According to DD-RSH-CAM, In on Sn's site in BiSnBS4 (P21) (remark: further charges may be stable) has a (+/-) CTL above the VBM of 1.12 eV and a (+/-) CTL below the CBM of 1.11 eV.
At the RPA+ on r²SCAN's orbitals level, interstitial hydrogen diffusion in zircon-type ZrSiO₄ (1- charge state) (remark: this method missed its lab check) shows a 3D migration barrier of 0.30 eV.
At the r²SCAN+U level, a (110) slab of cobalt blue (Al₂CoO₄) (terminated by a half layer of Al, with O beneath, from the bulk band edges) shows a valence band maximum below the vacuum level of 6.25 eV.
According to r2SCAN meta-GGA, a neutral K vacancy in KTaP2O6(P2O7) (P212121) (K-rich) has an E_f of 7.37 eV.
At the r²SCAN+rVV10 level, LaSbS₂Br₂ (P2₁/c, #14) shows an E_exfol of 20.6 meV Å⁻², an E_exf per atom of 70 meV atom⁻¹ and a single-layer ionisation potential of 6.06 eV.
At the r2SCAN meta-GGA level, interstitial zinc diffusion in hexagonal La₂O₃ (2+ charge state) (remark: The lowest form's or the saddle's largest moves, in the smaller cell and then in HSE06, add up to over 0.8 Å, so HSE06's value is less sure; this method missed its lab check) shows a diffusion barrier in the (0 0 1) plane of 0.30 eV.
According to r2SCAN meta-GGA, the random-alloy phase of Cu₀.₃₇₅Ag₀.₆₂₅AlSe₂ (I4̄2d, #122) has a cell volume per atom of 23.4 Å3/atom.
At the r2SCAN meta-GGA level, the Zn₄Ni(101) surface (I4/m, #87) (Zn-terminated, with Zn and Ni beneath) shows a mean in-plane tensile surface stress of 1.9 N/m.